LaMg₂Au₄In (space group R-3m) was studied in r²SCAN, where its computed band gap with SOC equals 0.00 eV.
ScIr3B2 (space group P6/mmm) was studied in r²SCAN, where its computed band gap with SOC equals 0.00 eV.
Within HSE06, Ca₂Au₉Bi (space group R-3m) is found to have a computed band gap with SOC of 0.00 eV.
Within r²SCAN, Ba₃Pt₂Sn₃ (space group Cmcm) is found to have a computed band gap with SOC of 0.00 eV.
La₅Au₄In (space group P4/mmm) was studied in r²SCAN, where its computed band gap with SOC equals 0.00 eV.
Within HSE06, Hf₂Zr₃P₂Te₄ (space group R-3m) is found to have a computed band gap with SOC of 0.00 eV.
Within r²SCAN, CaPt₄Si₁₂ (space group Im-3) is found to have a computed band gap with SOC of 0.00 eV.
Within HSE06, Sr₇CaTi₈O₂₄ (space group Pm-3m) is found to have a computed band gap with SOC of 3.33 eV.
Within r²SCAN, Li₃Sc₂US₆ (space group C2/m) is found to have a computed band gap with SOC of 0.00 eV.
Within r2SCAN+rVV10, K3Ce2HgS6 (space group C2/m) is found to have a computed band gap with SOC of 0.00 eV.
Within r²SCAN, Ba₂PtZn₃Ga₄ (space group P-4m2) is found to have a computed band gap with SOC of 0.00 eV.
Sr2AuGa (space group P21/m) was studied in r²SCAN, where its computed band gap with SOC equals 0.00 eV.
Ca6AuN3 (space group P21/m) was studied in HSE06, where its computed band gap with SOC equals 0.00 eV.
Ti₂MnNiPt₂Ga₂ (space group P-4m2) was studied in r²SCAN, where its computed band gap with SOC equals 0.00 eV.
Within r²SCAN, NpPt (space group Cmcm) is found to have a computed band gap with SOC of 0.00 eV.
Within HSE06, Pt₃Bi₂Sb₂ (space group P2₁/c) is found to have a computed band gap with SOC of 0.00 eV.